Calculated properties

With PBEsol on HSE06 geometries, we obtain for an N vacancy (charge -1; 3.7 Å into the amorphous Si3N4 from the interface at the N face (000-1) of Al0.25Ga0.75N; nearest its centre are Si at 1.1 Å, Si at 2.2 Å and Si at 2.4 Å) in a stack of Si<sub>3</sub>N<sub>4</sub>/Al<sub>0.25</sub>Ga<sub>0.75</sub>N (polar faces) (remark: atoms' shifts narrowly missed their lab check; one small model of the interface) a defect-induced initial-state N 1s CLS of a single atom at 2.9 Å from the centre of the defect of -0.21 eV, a defect-induced initial-state Si 2p CLS of a single atom at 3.1 Å from the centre of the defect of -0.03 eV, a defect-induced initial-state N 1s CLS of a single atom at 3.2 Å from the centre of the defect of -0.49 eV, a defect-induced N 1s core-level binding energy shift (initial-state approximation, single atom at 3.3 Å from the defect centre, lower-valued of 2 groups there) of -0.61 eV, an initial-state N 1s core-electron binding energy shift (ΔCEBE) induced by the defect on one atom lying 3.3 Å from its centre, the higher in value of 2 classes at that radius of -0.26 eV and a defect-induced initial-state Si 2p CLS of a single atom at 3.3 Å from the centre of the defect of -0.01 eV.